Computed values

compound & space group & theory & heat of formation [eV per atom] \\
\hline
CaB₂C₄ & #139 & r2SCAN & 0.13 \\
Sn₂GaLa₂ & #26 & r2SCAN & -0.78 \\